DFT results

crystal & space group & case & theory & remark & work function φ [eV] & observed \\
\hline
monoclinic MoSeTe & P2₁/m & atomically thin sheet, 1 ML & PBE+D3(BJ) & - & 4.62 & - \\
HfSTe & - & Cl substituting for Te in a sheet, 1 in 12 & DFT (PBE) & doubtful & 4.77 & - \\
HfTiC2 & Pmmn & (010) surface, 4.5 Å film & DFT (PBE) & - & 3.41 & - \\
trigonal Cu₃Bi₂ & P3̄m1 & atomically thin sheet, 2L & PBEsol+D3 & - & 4.18 & - \\
orthorhombic Ir₂Co₃(001) & Immm & 6.5 Å slab & DFT-LDA & - & 4.90 & - \\
Ti3GaAl2 & P2/m & (001) surface, 20.8 Å film & DFT (PBE) & - & 4.37 & - \\
orthorhombic Cs₂ZrPAs(100) & Immm & 5.2 Å slab & DFT (PBE) & - & 2.80 & - \\
tetragonal PdAu(100) & P4/nmm & 4.3 Å slab & DFT (PBE) & - & 4.95 & - \\
cubic MgAl(001) & Fd3̄m & 10.6 Å slab & DFT-LDA & doubtful: the k-mesh, or the interpolation on it, may be too coarse & 4.06 & - \\
CoNiAl2 & P4/mmm & (110) surface, 8.0 Å film & DFT (PBEsol) & - & 4.89 & - \\
NaOH & - & substitutional phosphorus on the oxygen site in a sheet, doped with 25% phosphorus & DFT (PBE) & doubtful & 4.60 & - \\
beta-MnB(001) & - & 8.1 Å slab & vdW-DF-C09 & - & 4.81 & - \\
trigonal CrPCl & P3m1 & atomically thin sheet, 4L & rev-vdW-DF2 & doubtful & 6.35 & - \\
orthorhombic ZrPtSi₂(010) & Pmc2₁ & 20.8 Å slab & revPBE & - & 2.30 & - \\
orthorhombic Ca₂Sn(001) & Pnma & 4.8 Å slab & DFT (PBE) & - & 2.43 & - \\
tetragonal Mo₂Co₂Ni(110) & I4/mmm & 5.5 Å slab & DFT (PBEsol) & - & 4.66 & - \\
hexagonal Mo₃CrN₄(112̄0) & P6̄m2 & 4.2 Å slab & DFT (PBE) & doubtful & 4.09 & - \\
TiS2 & P-3m1 & sheet, 2 layers & PBE+D3(BJ) & - & 5.81 & - \\
orthorhombic Pt₂GeSi(100) & Pmn2₁ & 3.6 Å slab & DFT (PBEsol) & - & 4.87 & - \\
ZrRuN2 & R-3m & (11-20) surface, 9.9 Å film & DFT-LDA & - & 4.41 & - \\
TaCu & P-6m2 & (11-20) surface, 5.6 Å film & DFT (PBE) & - & 3.74 & - \\
Ge₂Sb₂Se₅ & - & neutral selenium vacancy (next to 3 Ge and 3 Sb) in a sheet, 36-atom supercell & rev-vdW-DF2 & doubtful & 4.47 & - \\
TiZrNTe2 & R3m & sheet, 3 layers & PBE+D3(BJ) & doubtful & 4.32 & - \\
orthorhombic NiFe(001) & Cccm & 6.2 Å slab & DFT (PBE) & - & 4.25 & - \\
In & - & (0001) film, about 14 Å thick & DFT (PBE) & - & 3.86 & - \\
Co3Se4 & C2/m & (001) surface, 5.4 Å film & DFT (PBE) & - & 5.02 & - \\
Ga2SeS & - & neutral Ga-on-Se antisite in a sheet, 32-atom cell & DFT (PBEsol) & doubtful & 5.16 & - \\
Ru & - & thin film exposing the (101̄0) face, thickness of about 7 Å, with substitution of the outermost Ru by Ni & DFT (PBE) & - & 4.92 & - \\
beta-MoSi₂(0001) & P6₂22 & 10.9 Å slab & HSE06 hybrid DFT & - & 4.16 & MoSi2 (I4/mmm): work function 4.73 eV \\
orthorhombic VW₂Si₆(001) & Immm & 9.5 Å slab & DFT (PBEsol) & - & 4.91 & - \\
AlN & - & (001) film, about 8 Å thick, with In for the outermost Al & revPBE & doubtful & 1.61 & - \\
orthorhombic NaCd(010) & Pmmn & 13.1 Å slab & DFT-LDA & - & 2.55 & - \\